{"compound": "In3GaAlN5", "space_group": "R3m", "method": "DFT-PBEsol", "remark": "doubtful: the gap is so narrow that the bands may be inverted", "mean electron mass [m_e]": 0.05}